Compound  Space group  System  Method  Remark  Result
YSc$_{3}$Al$_{2}$N$_{6}$  Cm, monoclinic  -  PET-MAD-S 1.6 (machine-learned potential)  without LO-TO splitting  highest phonon wavenumber at q = 0 (without LO–TO splitting) 761 cm^-1
TaSi$_{5}$C$_{6}$  P3m1, trigonal  biaxially strained by -1.6% in the (11$\bar{2}$0) plane  DFT-r2SCAN  -  lattice parameter a 3.087 Å; c 15.39 Å; crystal density 5.085 g/cm3; average nearest-neighbor distance ⟨d$_{NN}$⟩ 1.886 Å; shortest Si–neighbor distance in the first coordination shell 1.859 Å; longest Si bond length in the first coordination shell 1.895 Å